Computed values

ZrO2 with the monoclinic P21/c structure, Sc acceptors on 12.5% of the cation sublattice, O-site vacancies (3.12%) providing charge compensation, Zr28Sc4O62 SQS supercell, one configuration, matched to the polar phase's (001) plane at 0% biaxial strain, own lowest-energy orientation by DFT (PBEsol) (remark: not checked against measurements) → mean static permittivity (at fixed strain) 19.7, static permittivity normal to the film (at fixed strain, with its long axis along the film's normal and its twofold axis in the film's plane) 17.2, mean optical permittivity 5.19, lowest principal static permittivity (at fixed strain) 16.8, middle principal static permittivity (at fixed strain) 21.0, highest principal static permittivity (at fixed strain) 21.3
tetragonal (P42/nmc) ZrO2 with Sn on 6.25% of the cation sites, clamped to the polar phase's (111) plane at 0% biaxial strain, in its own lowest orientation, one quasi-random Zr30Sn2O64 cell by r2SCAN+rVV10 (remark: this method missed its lab check) → mean static permittivity (at fixed strain) 52.6, static permittivity normal to the film (at fixed strain, with its fourfold axis at about 55° to the film's normal) 55.6, lowest principal static permittivity (at fixed strain) 18.6, middle principal static permittivity (at fixed strain) 63.8, highest principal static permittivity (at fixed strain) 75.4